Relaxed structures from a DFT study of the aqueous cleavage of the W-N bond of WO2(OH)-NHWO2OH (a cluster model of the oxidised surface of a nitride of W) by water; 3 further explicit waters, hydrolysis

They can include metastable forms and fragments. Learned potentials proposed many of the starting structures.

The reactants' complex (11 H, 1 N, 10 O and 2 W atoms, singlet), relaxed in B3LYP-D4 in a continuum of water:
24
pbc="F F F"
O 1.443 -1.274 1.858
W 2.019 0.286 1.287
O 2.962 1.043 2.547
O 3.025 0.108 -0.147
N 0.406 1.538 0.879
W -0.989 1.438 -0.885
O -1.706 2.929 -0.371
O 0.314 1.896 -1.926
O -2.376 0.885 -2.093
O -0.357 -0.651 -0.985
O -2.222 0.417 0.735
O 1.863 -1.278 -2.18
O -1.111 -1.954 1.225
H -1.458 -2.838 1.419
H -0.179 1.561 1.726
H -2.186 0.139 -2.686
H 0.487 -0.936 -1.464
H -0.609 -1.329 -0.311
H -2.482 0.964 1.494
H 2.068 -2.225 -2.142
H 2.442 -0.855 -1.5
H -1.933 -0.468 1.087
H 0.794 2.489 0.804
H -0.215 -1.885 1.63

The products' complex (11 H, 1 N, 10 O and 2 W atoms, singlet), relaxed in B3LYP-D4 in a continuum of water:
24
pbc="F F F"
O -0.73 -0.697 -3.786
W -0.344 -0.233 -2.156
O -1.706 0.551 -1.378
O 0.873 1.16 -2.468
N -1.308 -2.182 -1.532
W -0.256 0.986 2.443
O -0.653 2.428 3.323
O 1.229 1.362 1.613
O -1.742 0.885 1.295
O 1.821 2.78 -0.653
O 0.18 -1.164 1.558
O -0.068 -0.137 3.988
O 0.998 -1.153 -1.026
H 1.249 1.784 -1.765
H -2.243 -2.275 -1.939
H -1.686 0.693 0.319
H 0.493 -1.18 0.614
H 2.782 2.883 -0.727
H -1.414 -2.256 -0.516
H -0.545 -1.806 1.617
H -0.763 -2.994 -1.836
H 0.289 -1.026 3.828
H 1.871 -0.727 -1.025
H 1.672 2.321 0.206

The products' complex (11 H, 1 N, 10 O and 2 W atoms, singlet), relaxed in B3LYP-D4 in a continuum of water:
24
pbc="F F F"
O 1.07 -3.189 -1.974
W 0.508 -1.837 -1.039
O -0.99 -1.191 -1.668
O 1.738 -0.49 -1.526
N -0.788 -3.357 0.051
W -0.103 2.821 0.159
O -1.246 3.861 -0.625
O 1.269 3.839 0.479
O 0.619 1.895 -1.43
O 1.146 1.187 1.236
O -1.546 1.02 -0.039
O -0.982 2.782 1.892
O 0.968 -1.465 0.838
H 1.41 0.457 -1.442
H -0.243 -4.05 0.577
H -0.021 1.773 -2.15
H -1.39 0.268 -0.657
H 2.101 1.338 1.153
H -1.351 -3.882 -0.625
H -1.876 0.642 0.791
H -1.444 -2.928 0.711
H -0.522 2.293 2.593
H 0.656 -1.996 1.586
H 1.016 0.209 1.107

The products' complex (11 H, 1 N, 10 O and 2 W atoms, singlet), relaxed in B3LYP-D4 in a continuum of water:
24
pbc="F F F"
O -1.465 -2.795 -0.867
W -1.364 -1.086 -1.134
O -2.404 -0.809 -2.498
O 0.384 -0.907 -1.823
N -3.075 -0.713 0.224
W 2.238 1.648 0.313
O 2.128 1.098 -1.357
O 3.094 0.436 1.254
O 1.867 -2.068 1.235
O -0.433 -0.826 0.895
O 0.575 1.755 0.943
O 3.111 3.338 0.347
O -1.237 1.182 -0.933
H 2.42 -1.253 1.244
H -3.876 -1.292 -0.051
H 2.148 -2.554 0.444
H -2.029 1.74 -0.986
H 0.401 -1.381 1.001
H -3.396 0.26 0.219
H 1.003 -0.139 -1.694
H -2.845 -0.949 1.194
H 3.529 3.657 1.165
H -0.631 1.569 -0.244
H -0.142 0.092 1.109

The reactants' complex (11 H, 1 N, 10 O and 2 W atoms, singlet), relaxed in B3LYP-D4 in a continuum of water:
24
pbc="F F F"
O 2.287 0.123 -0.554
W 2.171 1.576 0.43
O 2.705 1.301 2.059
O 1.068 3.105 0.037
N 0.151 0.761 1.031
W -1.566 0.588 -0.257
O -2.701 1.321 0.826
O -1.042 1.903 -1.269
O -2.752 -0.416 -1.39
O 3.724 2.55 -0.174
O -1.854 -1.305 1.057
O -0.093 -0.818 -1.244
O -0.562 -3.301 -0.227
H -1.091 -3.956 -0.709
H 0.355 -0.156 1.44
H -2.382 -0.899 -2.147
H 0.245 2.928 -0.471
H 3.746 2.86 -1.095
H -1.687 -1.242 2.011
H -0.173 -1.772 -1
H 0.855 -0.56 -1.093
H -1.414 -2.133 0.738
H -0.155 1.339 1.821
H 0.166 -3.798 0.179

The reactants' complex (11 H, 1 N, 10 O and 2 W atoms, singlet), relaxed in B3LYP-D4 in a continuum of water:
24
pbc="F F F"
O 2.899 0.102 -1.24
W 2.213 1.001 0.327
O 3.122 0.118 1.515
O 0.649 1.632 1.388
N 0.707 -0.844 0.319
W -1.05 -1.181 -0.793
O -0.651 -2.791 -1.297
O -0.636 -0.2 -2.173
O -2.969 -1.145 -0.93
O 2.989 2.561 0.272
O -1.539 0.506 0.622
O -1.583 -2.201 1.276
O 0.878 1.874 -1.411
H 0.251 1.218 -1.803
H 1.337 -1.619 0.09
H -3.535 -1.212 -0.144
H 0.63 2.591 1.532
H 2.627 0.422 -2.114
H -2.242 1.106 0.328
H -2.105 -3.016 1.191
H -2.07 -1.636 1.899
H -0.756 1.058 0.947
H 0.5 -0.966 1.315
H 0.332 2.621 -1.119
